Simulation summary

O-vacancy complex with 2 N in place of 2 neighboring O, near the interface between amorphous HfO2 and the amorphous SiO2 beneath it, 0.3 Å deep in a-HfO2, measured from interface 1
functional: HSE
remark: one site in one model
net spin moment (charge state 0): 0.00 μB

O_i near the a-Al2O3/a-In3GaZn2O8 interface, depth 6.2 Å in a-In3GaZn2O8 from interface 2, q = +2: 1 In and 2 O neighbours, q = -2: 2 In and 1 Zn neighbours
functional: HSE
remark: one site in one model
net spin moment (charge state +1): 1 μB
length of the O atom's shortest bond, to O (charge state +1): 1.442 Å
intrinsic atomic orbital (IAO) charge of the O atom (charge state +1): -0.43 e
largest Hirshfeld spin of one atom, on O (charge state +1): 0.80 μB

interstitial O near the interface of Al2O3 on cation-terminated In0.5Ga0.5As(001), 5.8 Å into the amorphous Al2O3 from interface 1, the upper cation-terminated (001) face of In0.5Ga0.5As against Al2O3, bonded to 2 Al + 1 O at charge 0, bonded to 3 Al at charge -2
functional: HSE
remark: one site in one model
net spin moment (charge state -2): 0.00 μB
length of the O atom's shortest bond, to Al (charge state -2): 1.736 Å
intrinsic atomic orbital (IAO) charge of the O atom (charge state -2): -0.91 e

regular Si-Si bond with added H and NH2 near the interface of nitrided SiO2 on Si(001), Si side of interface 1, d = 1.2 Å
functional: HSE
remark: one site in one model
net spin moment (charge state +1): 1 μB
largest Hirshfeld spin of one atom, on Si (charge state +1): 0.44 μB

near-interface V_Ga for SiO2 on polar-face GaN, depth 5.9 Å in GaN, interface 1 = Ga-polar (0001) GaN meeting SiO2, 4 N nearest neighbours
functional: HSE
remark: one site in one model; the defect moves or rebonds away from this site
net spin moment (charge state +3): 0.00 μB
shortest distance across the vacancy, N-N (charge state +3): 1.26 Å

C dangling bond (backed by three C, a C on a Si site of the top layer) with added Br near the interface of SiO2 on the polar faces of 4H-SiC (model 4), distance from interface 1 1.1 Å, within 4H-SiC, (0001) Si-face in contact with SiO2
functional: HSE
remark: one site in one model; its depth differs with its charge
net spin moment (charge state 0): 0.00 μB
length of the Br atom's shortest bond, to C (charge state 0): 1.955 Å
intrinsic atomic orbital (IAO) charge of the Br atom (charge state 0): 0.03 e

interstitial O near the SiO2/Si0.75Ge0.25(001) interface, with Si0.75Ge0.25 strained to match Si, 0.8 Å into the Si0.75Ge0.25 from interface 2, 2 Si neighbours at charge 0, 2 Si at charge -2
functional: HSE
remark: one site in one model; its rebonding leaves an atom further out short of a bond
net spin moment (charge state -2): 0.00 μB
length of the O atom's shortest bond, to Si (charge state -2): 1.672 Å
intrinsic atomic orbital (IAO) charge of the O atom (charge state -2): -0.95 e

O vacancy with added H near the amorphous SiO2/amorphous InGaZnO4 interface, 3.1 Å deep in a-InGaZnO4, measured from interface 2
functional: HSE
remark: one site in one model; the passivant doesn't stay bonded at the defect; its depth differs with its charge
net spin moment (charge state +3): 0.00 μB
length of the H atom's shortest bond, to O (charge state +3): 0.997 Å
intrinsic atomic orbital (IAO) charge of the H atom (charge state +3): 0.38 e